Within r2SCAN-D4//ωB97X-D3(BJ), the gas-phase dipolar dissociation e⁻ + FeH(CO)3 → FeH(CO)2⁻ + CO⁺ + e⁻ (remark: not checked against measurements; the double hybrid and the other functionals disagree) is found to have a thermochemical threshold energy at 0 K of 13.89 eV.

Within scalar-relativistic r2SCAN, a two-atom system of uncharged B and V in free space (lowest-energy state found, with respect to the isolated atoms) (remark: not checked against measurements; r2SCAN's free V atom has a configuration that isn't the lowest in CCSD(T)) is found to have an interaction energy (0.6 Å apart) of 169.3 eV, an interaction energy (0.7 Å apart) of 95.54 eV, an interaction energy (0.8 Å apart) of 53.67 eV, an interaction energy (0.9 Å apart) of 30.44 eV, an interaction energy (1 Å apart) of 17.11 eV and an interaction energy (1.1 Å apart) of 9.452 eV.

the reaction hfac* + O* → CF3C(O)CC(CF3)O* + OH* on Rh(111) (hfac: hexafluoroacetylacetonate) was studied in harmonic transition-state theory on optB88-vdW//rev-vdW-DF2 (remark: the same calculation in rev-vdW-DF2 missed its lab check on barriers), where its log10 of the forward rate constant in s⁻¹ (200 °C, per site at unit coverages) equals -0.2, its log10 of the forward rate constant in s⁻¹ (300 °C, per site at unit coverages) equals 2.2, its log10 of the forward rate constant in s⁻¹ (400 °C, per site at unit coverages) equals 4.0 and its log10 of the backward rate constant in s⁻¹ (300 °C, per site at unit coverages) equals 5.3.

The removal of one surface atom as PtBr2(g) on Pt(111) slab, initially bare, with Br surface coverage of 5.0 atoms per square nanometre (0.80 nm² supercell) was studied in rev-vdW-DF2//r2SCAN+rVV10 (remark: not checked against measurements; an upper bound), where its removal energy (at the easiest site found, with any ligands taken from the surface) equals 4.82 eV.

Within DFT (r2SCAN), Fe on Ga's site next to interstitial H in wurtzite GaN (P63mc) (charge 0, Cs symmetry, local vibrational mode: the 4th highest of 4, mostly of atoms other than the defect's H, in a phonon gap) (remark: its lab check passed, but had no case like this) is found to have a harmonic wavenumber of 497 cm-1, a harmonic wavenumber (D in place of the defect's H) of 486 cm-1 and a harmonic wavenumber (¹⁵N in place of ¹⁴N at an N 1.03 Å from the defect's H) of 485 cm-1.

Within DFT (LDA), polar orthorhombic (Pca21) ZrO2 with Y on 6.25% of the cation sites and Nb on 6.25% of the cation sites ((001) film at 0% biaxial strain, one quasi-random Zr28Y2Nb2O64 cell, single domain, axis 1 the long one and 3 along the polarization as counted from fluorite) (remark: not checked against measurements) is found to have an elastic constant C44 of 84 GPa, an elastic constant C55 of 90 GPa and an elastic constant C66 of 127 GPa.

Within B3LYP-D4/C-PCM with no outer waters, the [MnF(H2O)5]2+ cation in aqueous media (spin quintet, in an octahedral ligand field) is found to have a highest harmonic wavenumber of 3807 cm-1.

Within hybrid DFT (HSE06), Y-doped wurtzite Ga0.75Sc0.25N with Y on 2.08% of cation sites (fully relaxed, single Ga35Sc12YN48 SQS, single domain) (remark: not checked against measurements) is found to have an elastic constant C11 of 299 GPa, an elastic constant C12 of 137 GPa, an elastic constant C13 of 118 GPa, an elastic constant C33 of 262 GPa and an elastic constant C44 of 82 GPa.